- ordered W0.5Mo0.5SSe (Cm, monoclinic), two-dimensional crystal, 2-layer slab: optB88-vdW (remark: doubtful) conduction band minimum below the vacuum level 4.26 eV
- Pb2Si3C5(1 0 0) surface (C2, monoclinic), thickness t = 15.0 Å: DFT (LDA) conduction band minimum below the vacuum level 3.44 eV
- MoSSe (P6_3mc, hexagonal), two-dimensional crystal, 1-layer: r²SCAN+rVV10 (remark: doubtful) conduction band minimum below the vacuum level 3.70 eV
- wurtzite AlN(11-20) surface, thickness t = 4.7 Å: HSE06@PBE conduction band minimum below the vacuum level 3.01 eV; vs lab value: AlN (wurtzite, P63mc): electron affinity = 1.9 eV (298 K)
- valentinite (Sb2O3), (0 0 1) surface, thickness t = 5.4 Å: DFT-PBEsol conduction band minimum below the vacuum level 5.50 eV
- 2H-WTe2 (P63/mmc), sheet, 4 layers: DFT-PBE conduction band minimum below the vacuum level 2.89 eV
- cristobalite-type GeO2(0 0 1) surface (P4_12_12, tetragonal), thickness t = 7.2 Å: rSCAN conduction band minimum below the vacuum level 5.62 eV
- BiSbSeTe2, neutral Te vacancy (next to 1 Bi and 2 Sb) in a sheet, 20-atom cell: PBE0@PBE conduction band minimum below the vacuum level 3.88 eV
- HfSnS4(1 1 0) surface (I4_1/a, tetragonal), thickness t = 4.4 Å: WC conduction band minimum below the vacuum level 4.60 eV
- ordered BiSbS1.5Te1.5 (Cm, monoclinic), two-dimensional crystal, 2-layer slab: DFT (LDA) (remark: doubtful) conduction band minimum below the vacuum level 5.55 eV
- Te, thin (10-11)-oriented layer, thickness ~10 Å, Se replacing the outermost Te atoms: HSE06+D3(BJ) (remark: doubtful: the step to a band edge, which was taken from another method's bands, may not hold here) conduction band minimum below the vacuum level 4.75 eV
- ordered K0.8Na0.2Cl(0 0 1) surface (I4/m, tetragonal), thickness t = 12.3 Å: HSE06@PBE conduction band minimum below the vacuum level 1.02 eV